Computed values

Q: What does SevenNet-l3i5 (machine-learned potential) give for indium replacing silicon (site 2 of 3) in trigonal TiSiC2 (space group P3m1, no. 156) (1 in 9)?
A: The energy of substitution is 2.80 eV.

Task: estimate the vdW-DF-cx result for ThCr2Si2-type BaPd2As2 (remark: doubtful: it includes the strain energy of another functional's geometry).
Answer: formation energy -0.76 eV/atom

Task: estimate the PET-OMAD-S+D3(BJ) (machine-learned potential) result for orthorhombic Li3Bi (space group Immm, no. 71).
Answer: V/N 16.8 Å³ per atom

Task: estimate the HSE06@PBE result for orthorhombic GaAl2P3(100) surface (space group Imm2, no. 44) (5.8 Å film).
Answer: IP 6.01 eV

Q: What does LDA give for rhombohedral MgPbSSe (space group R3m, no. 160)?
A: The compression modulus is 66 GPa.

Task: estimate the LDA result for rhombohedral Al2O3(11-20) surface (space group R-3, no. 148) (4.8 Å film).
Answer: electron affinity 4.01 eV
In experiments on Al2O3 (phase not stated), the electron affinity is 1.35 eV.

Q: What does PBE give for a freestanding sheet of CrRu2O6?
A: The density of electronic states g(E) within roughly 0.4 eV on either side of the Fermi level is 0.934 states/eV per atom, the spin polarization near the Fermi level is 9.57 % and the largest atomic spin magnetic moment is 1.916 μ_B.

Q: What does RPBE give for tetragonal SnGeO4(100) surface (space group P-42_1m, no. 113) (4.6 Å film)?
A: The calculated minimum direct band gap is 2.769 eV.

Task: estimate the PET-MAD-S 1.6 (machine-learned potential) result for monoclinic Cd2HgS2Se (space group Cm, no. 8).
Answer: Hill shear modulus 14.08 GPa, Hill-averaged Young's modulus 38.88 GPa, Poisson's ratio from the Hill-averaged bulk and shear moduli 0.381, longitudinal acoustic velocity (polycrystalline average) 3.524 km/s, polycrystalline shear wave velocity 1.547 km/s and ΘD (elastic) 173.9 K

Task: estimate the PBE result for Br substituting for Se in PdSe2 (space group Pa-3) (1 in 16).
Answer: density of electronic states g(E) within roughly 0.4 eV on either side of the Fermi level 0.592 states/eV per atom

Q: What does PBEsol give for monoclinic SnSi3CGe3(010) surface (space group Cm, no. 8) (5.7 Å film)?
A: The calculated energy band gap is 0.00 eV.

Task: estimate the LDA result for rhombohedral TiNbC2(11-20) surface (space group R-3m, no. 166) (6.2 Å film).
Answer: workfunction 4.25 eV

Task: estimate the r2SCAN result for La2HfZrO7 (space group Imma).
Answer: V/N 14.3 Å³ per atom

Task: estimate the PBE result for monoclinic Li4GeSiS6 (space group Cm, no. 8).
Answer: unit-cell parameter a 6.837 angstrom, b-axis length 11.77 angstrom, lattice constant c 6.114 angstrom, theoretical density 2.165 g/cm3, average nearest-neighbor distance ⟨dNN⟩ 2.251 angstrom and lattice parameter β (conventional cell) 90.34 deg

Task: estimate the PBE+D3(BJ) result for hexagonal BaSn3(0001) surface (space group P6_3/mmc, no. 194) (10.8 Å film) (remark: doubtful).
Answer: density of electronic states g(E) within roughly 0.2 eV on either side of the Fermi level 0.326 states/eV per atom

Task: estimate the r2SCAN+rVV10 result for indium replacing platinum (site 3 of 3) in monoclinic Pt4SSe7 (space group Pm, no. 6) (1 in 8).
Answer: unit-cell parameter a 5.265 angstrom, b-axis length 7.479 angstrom, lattice constant c 6.476 angstrom, average nearest-neighbor distance at the 6-coordinate dopant site 2.688 angstrom and volume change per atom 0.665 %